PBEsol+D3+SOC run on MgBa₂ (space group No. 139), fixed Ba₂Al cell finished: density of states N(E) averaged over approximately EF ± 0.2 eV = 1.369 states/eV per atom, avg. Fermi velocity vF = 3.118 10⁵ m/s
DFT-r2SCAN run on GaLaAgCa (space group No. 216) finished: EPC constant λ = 0.589, mean free path of electrons at 300 K = 4.317 nm
PET-MAD-S 1.6+D3(BJ) (machine-learned potential) run on K₃GeSe₃ (space group No. 12), (010) plane strained biaxially by -3.6%, remaining dimensions unchanged finished: total energy per atom referenced to zero strain = 15.47 meV/atom, average of the two in-plane principal stresses (tension taken as positive) = -2.448 GPa
RPA@r2SCAN run on Ba₂TeI₂ (space group No. 166) finished: E_f = -2.15 eV per atom
vdW-DF2 run on Ga₂AlPdSr₂ (space group No. 187) finished: density of states N(E) averaged over approximately EF ± 0.4 eV = 0.636 states/eV per atom, ΔE_mix vs. P-6m2 Sr₂PdGa₃ and P-6m2 Sr₂PdAl₃ = 3.084 meV/atom
DFT-r2SCAN run on Ag₂Cs₂SiC₃ (space group No. 25) finished: frequency of the highest optical mode at Γ in the computed cell = 2005 cm⁻¹
TM run on Ba3As2P4N8O6 (space group P-1), +2.4% uniaxial strain along [001] finished: total energy per atom referenced to zero strain = 3.637 meV/atom, uniaxial normal stress (compression negative) = 3.762 GPa
DFT-r2SCAN run on HfSi₂GeO₈ (space group No. 35), at p = 3 GPa (remark: without LO-TO splitting) finished: maximum zone-center phonon frequency (no LO-TO splitting) = 923 cm⁻¹
mBEEF run on IrRuMoO₆ (space group No. 156), +1% isotropic strain within the (0001) plane finished: atomic volume = 9.8 Å³/atom
B1WC run on Al₂CaTe₄ (space group No. 97) finished: computed bandgap = 2.20 eV
PET-OMAD-S (machine-learned potential) run on Cu₂MgTe₂ (space group No. 166) finished: E_f = -0.30 eV per atom
DFT-PBEsol run on IrLaAsO (space group No. 129) finished: atomic volume = 17.6 Å³/atom
DFT-HSE06 run on Al₅P₂As₂Sb (space group No. 160) finished: atomic volume = 23.1 Å³/atom
PET-OMat-S (machine-learned potential) run on Ni₂SrSi (space group No. 59) (remark: without LO-TO splitting) finished: maximum zone-center phonon frequency (no LO-TO splitting) = 391 cm⁻¹
r2SCAN+rVV10 run on SnGeSe3 (space group P21/c) finished: E_f = -0.37 eV per atom
PET-OMat-S (machine-learned potential) run on HfNbCrN₃ (space group No. 44) finished: frequency of the highest optical mode at Γ in the computed cell = 613.3 cm⁻¹
PBE0 run on frankdicksonite (barium fluoride), -3% isotropic strain within the (001) plane finished: computed bandgap = 9.70 eV; vs experiment: unstrained BaF2 (Fm-3m): band gap = 10.6 eV
DFT-PBEsol run on Zn₄BeS₅ (space group No. 119) finished: bulk modulus B = 82 GPa
PET-MAD-S 1.6 (machine-learned potential) run on AlKTe₂ (space group No. 140) finished: E_f = -0.99 eV per atom
PET-MAD-S 1.6 (machine-learned potential) run on CaLiAs (space group No. 129) finished: frequency of the lowest Γ-point optical mode (negative values denote imaginary frequencies) = -156.0 cm⁻¹
DFT-r2SCAN run on GaInAuCa (space group No. 12), at p = 1.5 GPa finished: unit-cell edge length a = 10.46 Å, unit-cell parameter b = 4.502 Å, lattice parameter c = 7.187 Å, calculated density = 8.281 g/cm^3, avg. NN distance rNN = 2.795 Å, shortest Ga–neighbor distance in the first coordination shell = 2.657 Å
OFR2 run on SnTiS₃Se (space group No. 6) finished: density of states N(E) averaged over approximately EF ± 0.2 eV = 0.245 states/eV per atom
PET-OMat-S (machine-learned potential) run on zirconium monotelluride (space group No. 62), fixed TiTe cell finished: frequency of the lowest Γ-point optical mode (negative values denote imaginary frequencies) = 82.58 cm⁻¹
HSE03 run on NaK₂RbBr₄ (space group No. 10), +3% isotropic strain within the (001) plane finished: computed bandgap = 4.94 eV